Computed values

The removal of one surface atom as ZnF2(g) on fluorinated wurtzite ZnO(0001) (5.6 bridging F/nm²) after adsorption of 3.7 HF/nm² (simulation cell with a 1.08 nm² cross-section parallel to the surface) was studied in r²SCAN+rVV10 (remark: not checked against measurements; a rebuilt layer, which a real surface needn't reach; an upper bound; the polar slab has an unscreened field), where its lowest removal energy found among the sites, with any ligands supplied by the surface equals 4.26 eV.

Within r²SCAN+rVV10, SF6 adsorbed on the bare (110) facet of Ta (molecular adsorption, coverage 0.81 nm⁻²) (remark: at best metastable, as a reacted form is lower in r2SCAN+rVV10) is found to have a net charge of the adsorbed species by Bader partitioning of -0.08 e and a ΔΦ of -0.13 eV.

Within r²SCAN+rVV10, a surface Ru atom (bonded to 2 H and 9 Ru; 0.1 Å below the adsorbate-free surface's top heavy atom) beside reacted NH (turned into NH2 (with H from the slab, on Ru)) on ruthenium (0001) bearing a complete H adlayer in the fcc positions (coverage = 0.99/nm2) (remark: other products may be lower) is found to have a length of the shortest ruthenium–hydrogen bond of 1.89 Å, a longest Ru-H bond distance of 1.90 Å, a minimum Ru–Ru bond length of 2.53 Å and a longest Ru–Ru bond length of 2.70 Å.

gaseous B(SiCl3)Cl2 (name: dichloro(trichlorosilyl)borane) was studied in binary-encounter-Bethe (BEB) theory on Hartree-Fock orbitals with an ωB97M-V threshold (remark: not checked against measurements), where its total electron-impact ionization cross section at the peak equals 18.6 Å² and its electron kinetic energy at the ionisation cross-section peak (E_peak) equals 72 eV.

Within RPBE-D3//r²SCAN+rVV10, SiMe3Cl adsorbed on fluorinated bixbyite In2O3(111), with 3.4 bridging F per nm² (molecular adsorption, coverage 0.56 nm⁻²) (remark: not checked against measurements; at best metastable, as a reacted form is lower in r2SCAN+rVV10) is found to have an E_ads (negative for stable adsorption) of -0.77 eV.

a free-standing (001) film of 2 cation layers cut from tetragonal (P42/nmc) ZrO2 (indexed on a 3.6 × 3.6 × 5.2 Å cell, in-plane lattice relaxed, with areas as cut, bare) was studied in r²SCAN on r²SCAN+rVV10 geometries (remark: not checked against measurements), where its surface formation energy (mean of both faces) equals 0.7 J/m², its ΔE_tot w.r.t. the bulk P21/c phase equals 683.8 meV per cation, its total energy of the corresponding bulk phase relative to the bulk m-phase (P21/c) equals 79.8 meV per cation and its absolute vacuum-level difference between the two surfaces equals 0.00 eV.

Mg(Zn)-Si(Ga) in ZnGaInO4 (P2/m) (Ga and Zn ordered in rows, charge +1, C1 symmetry, local vibrational mode: the 2nd highest of 4) was studied in PBEsol at r²SCAN's lattice (remark: its lab check passed, but had no case like this), where its mode frequency (harmonic) equals 819 1/cm.

Within a collision-limit estimate on PBE0-D3(BJ) with Lindemann falloff, the gas-phase reaction CH2CHNH2 → CH2CHNH + H (remark: not checked against measurements) is found to have a log₁₀ k_ub (s⁻¹), upper bound at T = 300 °C and p(N2) = 100 Pa of -16.5.

Within PBEsol ΔSCF on HSE06 geometries, an In atom (bonded to 4 O at 2.03 to 2.17 Å; 2.6 Å into the amorphous InGaZnO4 from the interface) in a stack of amorphous HfO2 on an amorphous InGaZnO4 substrate (remark: atoms' shifts narrowly missed their lab check; one small model of the interface) is found to have an In 3d binding energy shift relative to the average inside the amorphous InGaZnO4 of 0.13 eV, an In 3d BE shift due to initial-state effects, relative to the average BE inside the a-InGaZnO4 layer of 0.21 eV and a ΔBE(In 3d) from final-state screening (vs. a-InGaZnO4 interior average) of -0.08 eV.

Within RPBE, a 5-atom Mo cluster on bare TiN(111), ending in Ti (lowest form found, unreacted with the surface) (remark: the same calculation in r2SCAN+rVV10 missed its lab check; the slab's magnetism may be an artefact) is found to have an E_form per atom (vs. bulk metal) of 0.81 eV, an energy released per atom on forming the adsorbed cluster from free gas-phase atoms (positive if exothermic) of 4.84 eV and a fragmentation energy, N → 3 + 2 atoms, both fragments adsorbed of 0.86 eV.

Within r²SCAN molecular dynamics, the recoil ejection of SiF3 from the surface of Si(100)-(2×1), with one H on each dimer atom, then modified (added HF: 2.5 per nm²) (kick along the outward normal to the group SiF3 as a whole, which has 1 Si-Si bond to the surface and whose Si lies 0.93 Å below the highest atom, 1.18 nm² cell at 0 K, one trajectory after a recoil of 4.07 eV) is found to have a SiF3 height at 17.8 fs relative to its initial position of 0.53 Å, a SiF3 height at 37.3 fs relative to its initial position of 1.03 Å, a SiF3 height at 59.8 fs relative to its initial position of 1.51 Å, a SiF3 height at 91.3 fs relative to its initial position of 2.01 Å and a SiF3 height at 140.8 fs relative to its initial position of 2.51 Å.

Within r2SCAN, the wurtzite polymorph of ZnO missing 4.17% of its lattice oxygen with the resulting vacancies uncompensated (Zn48O46 cell at zero stress, uniform ferroelectric switching through the h-BN-like structure) (remark: the same calculation in r2SCAN+rVV10 missed its lab check; real films switch at far lower fields) is found to have an intrinsic coercive field for forward switching, from the steepest slope of the energy path of 20.2 MV/cm and a backward-switching intrinsic E_c, from the steepest gradient of the energy–polarization path of 20.1 MV/cm.

An O atom (bonded to 3 In and 1 Ga; to 2 In and 1 Ga without the defect; 3.51 Å from the defect) at interstitial H (charge +1; as a hydroxyl; nearest metals Ga at 2.4 Å, In at 2.7 Å, Ga at 2.8 Å, In at 2.9 Å and In at 3.1 Å) in non-crystalline In-Ga oxide of metal composition In:Ga = 1:1 was studied in r2SCAN (remark: such values missed their lab check; a learned potential made the glass; includes a lasting rearrangement of the glass), where its electric quadrupole coupling constant C_Q of the O-17 nucleus equals 2.60 MHz and its EFG tensor asymmetry equals 0.23.

Within ωB97M-V/C-PCM//B3LYP-D4 with no outer waters, [RuF3(OH)(H2O)2](aq) + HF(aq) = [RuF4(H2O)2](aq) + H2O (remark: not checked against measurements, and ωB97M-V/SMD's mean absolute error on binding constants is 8.1 log units) is found to have a log_10 K (25 °C) of 0.3.

Within r²SCAN+rVV10 on rev-vdW-DF2 geometries, an ordered monolayer of the sulfonic acid C4H10O3S (R-SO3H → RSO3* + H*, R = butyl, H* on a surface anion) on bare α-Al2O3(0001) (3.41 molecules per nm², 2 per cell) (remark: this kind of calculation missed its lab check; such changes were mostly too negative) is found to have a ΔΦ (vacuum level shift, no band bending) of 0.04 eV.

Within ωB97M-V/C-PCM//B3LYP-D4, the aqueous cleavage of the Si-N bond of Si(OH)3-NH2 (a cluster model of silicon nitride) by water (helped by H2PO4⁻) (3 further explicit waters, etchant at 1 mol/L, associative path) (remark: this method missed its lab check) is found to have a free energy of the pre-reaction complex with respect to the isolated reactants at 25 °C of 16.4 kJ mol⁻¹, a ΔG(separated reactants → TS1) for Si-O formation with 2 H transfers at 25 °C of 28.4 kJ mol⁻¹, a Gibbs free energy change for forming the intermediate adduct from the separated reactants at 25 °C of -9.1 kJ mol⁻¹, a Gibbs free energy of TS2 (Si–N bond cleavage) relative to the separated reactants at 25 °C of 2.1 kJ mol⁻¹ and a free energy of the product complex with respect to the isolated reactants at 25 °C of -53.6 kJ mol⁻¹.

the gas-phase DEA reaction MoO2Br2 + e⁻ → MoO2Br + Br⁻ was studied in r²SCAN-D4//ωB97X-D3(BJ) (remark: not checked against measurements), where its minimum energy thermochemically required for the reaction at 0 K equals 0.46 eV.

Within LDA, a 5-layer stack of BN in Ab Ca Ab Ca Ab stacking (sites lettered from the bottom, anions in capitals) (remark: not checked against measurements) is found to have an interlayer gap d between layers 1 and 2 from the bottom, measured between facing atomic planes of 3.224 Å, an interlayer gap d between layers 2 and 3 from the bottom, measured between facing atomic planes of 3.228 Å, an interlayer gap d between layers 3 and 4 from the bottom, measured between facing atomic planes of 3.228 Å and an interlayer gap d between layers 4 and 5 from the bottom, measured between facing atomic planes of 3.224 Å.

electron-impact ion-pair formation from gas-phase GeF2(OH)2 giving GeF(OH)2⁺ and F⁻ was studied in ωB97M-V//ωB97X-D3(BJ) (remark: not checked against measurements), where its minimum energy thermochemically required for the reaction at 0 K equals 10.44 eV.

the gas-phase oxidative addition Ir(Me-amd)(CO) + SiH4 → IrH(Me-amd)(SiH3)(CO) (Me-amd: N,N'-dimethylacetamidinate) was studied in ωB97M-V//ωB97X-D3(BJ) (remark: this method missed its lab check on transition metals' reaction enthalpies), where its enthalpy of reaction at 298 K equals -234.7 kJ mol⁻¹, its reaction Gibbs energy Δ_rG at 100 °C and 1 bar equals -178.2 kJ mol⁻¹, its reaction Gibbs energy Δ_rG at 200 °C and 1 bar equals -162.6 kJ mol⁻¹, its reaction Gibbs energy Δ_rG at 300 °C and 1 bar equals -147.3 kJ mol⁻¹ and its reaction Gibbs energy Δ_rG at 400 °C and 1 bar equals -132.1 kJ mol⁻¹.

a free-standing (101) film of 4 cation layers cut from anatase (I41/amd) TiO2 (at +2% biaxial strain, bare) was studied in r²SCAN+rVV10 (remark: not checked against measurements), where its average metal–oxygen bond distance for surface O bonded to 2 cations equals 1.84 Å, its average Bader charge on surface O atoms bonded to 2 cations equals -1.03 e, its average metal–oxygen bond distance for surface O bonded to 3 cations equals 1.99 Å and its average Bader charge on surface O atoms bonded to 3 cations equals -1.22 e.

One impact of a neutral 6.8 eV Xe atom on bare Pt(111) (incident at 30° from the normal, on a line that passes 1.38 Å from Pt at the top and 1.86 Å from Pt at the top, slab at 0 K, depths below the host's highest atom, negative above it) was studied in r²SCAN molecular dynamics (remark: one trajectory, not a mean), where its projectile–nearest-atom separation at 1.3 fs equals 4.45 Å, its projectile–nearest-atom separation at 24 fs equals 3.77 Å, its projectile–nearest-atom separation at 44.4 fs equals 3.17 Å, its projectile–nearest-atom separation at 65 fs equals 2.60 Å, its projectile–nearest-atom separation at 87.6 fs equals 2.16 Å and its projectile–nearest-atom separation at 93.2 fs equals 2.14 Å.

Within detailed balance with unit sticking on optB88-vdW//rev-vdW-DF2, Si-terminated PtSi(011) slab (axes b < a < c) carrying adsorbed SiF3I (remark: the same calculation in rev-vdW-DF2 missed its lab check on binding energies) is found to have a log₁₀ of the desorption rate coefficient in s⁻¹ at 200 °C of 12.1, a log₁₀ of the desorption rate coefficient in s⁻¹ at 300 °C of 12.7 and a log₁₀ of the desorption rate coefficient in s⁻¹ at 400 °C of 13.1.

Within RPBE//r²SCAN+rVV10, the reaction O-Hf(C5H5)(NMe2)(OH)* + H2O → O-Hf(C5H5)(OH)2* + HNMe2 (co-reactant's ligand exchange; following O-H* + HfCp(NMe2)3 → O-Hf(C5H5)(NMe2)2* + HNMe2 and then O-Hf(C5H5)(NMe2)2* + H2O → O-Hf(C5H5)(NMe2)(OH)* + HNMe2; the grafted Hf is bonded to one O of the surface) on α-cristobalite SiO2(101) with single silanols (one OH per surface Si) at 4.9 per nm² (cell cross-section 1.63 nm² parallel to the surface) (remark: not checked against measurements) is found to have an adsorption energy of the reactant before it reacts (negative values mean binding) of -0.25 eV, an overall reaction energy, from separated reactants to separated products of -0.94 eV, an E_rxn with the gaseous product still adsorbed, relative to the separated reactants of -0.72 eV and an E_des of the gaseous product of -0.22 eV.

Bis(cyclopentadienyl)dimethylhafnium adsorbed on a full inhibitor layer of bis(dimethylamino)dimethylsilane (bound by SiMe2(NMe2)2 → SiC4H12N* + C2H6N*; 1.3 per nm²), less one molecule per cell, on bare W(110) (1.48 nm² cell) was studied in transition-state theory on rev-vdW-DF2//r²SCAN+rVV10 (remark: not checked against measurements; with estimated vibrations), where its Arrhenius activation energy for molecular desorption (250 °C) equals 1.73 eV, its log10[k_des,mol (s⁻¹)] at 150 °C equals -0.4, its log10[k_des,mol (s⁻¹)] at 250 °C equals 3.6 and its log10[k_des,mol (s⁻¹)] at 350 °C equals 6.3.

Within ωB97X-D3(BJ), gaseous SnCl3(OSiH3) (name: trichloro(siloxo)tin) is found to have a center-to-ligand Sn-Cl separation of 2.275 Å, a Sn–O interatomic distance of 1.914 Å, a ∠Cl–Sn–Cl of 110 °, a minimum Cl-Sn-O angle of 108 ° and a largest chlorine–tin–oxygen bond angle of 109 °.

the gas-phase reaction Ir(Me-amd)3 + H2O → Ir(OH)(Me-amd)2 + HMe-amd (Me-amd: N,N'-dimethylacetamidinato) was studied in transition-state theory on PBE0-D3(BJ) (remark: not checked against measurements; the saddle lies below the separated products; the barrier from the reactants' complex may be much higher), where its common logarithm of the pseudo-unimolecular rate constant in s⁻¹ at 200 °C with the co-reactant at 100 Pa equals -6.0, its common logarithm of the pseudo-unimolecular rate constant in s⁻¹ at 300 °C with the co-reactant at 100 Pa equals -4.7 and its common logarithm of the pseudo-unimolecular rate constant in s⁻¹ at 400 °C with the co-reactant at 100 Pa equals -3.8.

Within r²SCAN + spin-orbit coupling, NiTiGe (Pnma) (at the r2SCAN equilibrium geometry, lattice constants ordered b < a < c) is found to have a ballistic conductance per unit area across the (001) plane of 0.0560 ×10¹⁵ S/m², a ballistic conductance per unit area across the (100) plane of 0.0429 ×10¹⁵ S/m², a ballistic conductance per unit area across the (010) plane of 0.0765 ×10¹⁵ S/m², a ballistic conductance per unit area across the (110) plane of 0.0715 ×10¹⁵ S/m², a ballistic conductance per unit area across the (101) plane of 0.0509 ×10¹⁵ S/m² and a ballistic conductance per unit area across the (011) plane of 0.0734 ×10¹⁵ S/m².

Within r²SCAN+rVV10, perovskite (SrTiO3)_4 containing 1 substitutional Ce at Ti positions (stress-free, space group P1, pseudocubic axes a ≤ b ≤ c) (remark: not checked against measurements; the cell is polar, so this may be a frozen ferroelectric's response; omits the quantum motion that keeps real SrTiO3 non-polar; includes local shifts around the defects) is found to have an ionic polarisation (point-charge model, formal valences) of 21.5 μC/cm².

Within binary-encounter-Bethe (BEB) theory on Hartree-Fock orbitals with an ωB97M-V threshold, gaseous Ru(cod) (name: (1,5-cyclooctadiene)ruthenium) (remark: not checked against measurements; Hartree-Fock's electronic state may differ from DFT's) is found to have a total electron ionization cross section at 8 eV of 0.438 Å², a total electron ionization cross section at 10 eV of 1.37 Å², a total electron ionization cross section at 12 eV of 3.03 Å², a total electron ionization cross section at 15 eV of 6.18 Å², a total electron ionization cross section at 20 eV of 11.9 Å² and a total electron ionization cross section at 30 eV of 19.8 Å².

The reaction Si-O + HCl → Si-Cl + H-O of one molecule with one Si-O bond in phosphorus-doped oxide (PSG) with 1 P per 8 Si (Si32P4O74 cell) (one representative site, d(Si–O) = 1.63 Å, ∠Si–O–Si = 156°, attacked Si bound to 4 O, leaving O to 2 Si) was studied in r²SCAN+rVV10 (remark: this method missed its lab check on reaction energies; the glass is a bond-switching model), where its overall reaction energy from the free gas molecule and guest-free glass to the product (negative if downhill) equals 0.60 eV.

The reaction O-H* + AlMe2Cl → O-AlMeCl* + CH4 (first ligand exchange) on hydroxylated monoclinic HfO2(-111), with 2.3 terminal OH and 2.3 bridging OH per nm² (calculated in a cell of 1.31 square nanometers) was studied in r²SCAN+rVV10 (remark: charges from the smooth valence density), where its atoms-in-molecules (Bader) charge on the reacting hydrogen in the activated complex equals 0.52 e, its atoms-in-molecules (Bader) charge on the reacting aluminum in the activated complex equals 2.41 e and its atoms-in-molecules (Bader) charge on the reacting carbon in the activated complex equals -0.58 e.